Calculated properties

InGaZnO4 (R3m) with Mg on 11.1% of the Zn sites (1.4×10²¹ cm⁻³), crystal with Ga and Zn in separate layers, periodic array of neutral dopants, at the undoped r2SCAN lattice, no spin-orbit coupling by LAK on r²SCAN geometries (remark: not checked against measurements) → conduction band velocity normalized to the undoped band's at the level one electron per dopant would reach (corrected for the dopant array's band folding) 0.99, retained spectral weight (unfolded conduction band, at the level for 1 electron/dopant) 100 %, contribution of magnesium orbitals to the conduction band at the hypothetical Fermi surface for one electron per dopant 0.2 %, replaced-atom character of the undoped conduction band at the energy corresponding to a filling of one electron per dopant 0.9 %
InGaZnO4 (R3m) with Zr on 11.1% of the Ga sites (1.4×10²¹ cm⁻³), crystal with Ga and Zn in separate layers, periodic array of neutral dopants, at the undoped r2SCAN lattice, no spin-orbit coupling by LAK on r²SCAN geometries (remark: not checked against measurements) → relative band velocity at E_F (doped/undoped, with the dopant-array band-folding correction) 0.98, spectral weight retained by the unfolded band at E_F 96 %, fraction of the band's weight on zirconium at the Fermi surface 1.1 %, fraction of the band on the replaced host atom prior to doping, at the Fermi surface 1.9 %
Si (Fd-3m) with In on 1.56% of the Si sites (7.7×10²⁰ cm⁻³), periodic array of neutral dopants, at the undoped r2SCAN lattice, no spin-orbit coupling by TASK on r²SCAN geometries (remark: not checked against measurements) → relative band velocity at E_F (doped/undoped, with the dopant-array band-folding correction) 0.96, spectral weight retained by the unfolded band at E_F 73 %, fraction of the band's weight on indium at the Fermi surface 10 %, fraction of the band on the replaced host atom prior to doping, at the Fermi surface 1.6 %
hexagonal GaN (P63mc) with Ge substituting for 6.25% of the Ga atoms (2.7×10²¹ cm⁻³), regularly spaced neutral dopants, constrained to the pristine r2SCAN cell, no SO coupling by TASK on r²SCAN geometries (remark: not checked against measurements) → relative band velocity at E_F (doped/undoped, with the dopant-array band-folding correction) 1, spectral weight retained by the unfolded band at E_F 88 %, fraction of the band's weight on germanium at the Fermi surface 9.7 %, fraction of the band on the replaced host atom prior to doping, at the Fermi surface 2.3 %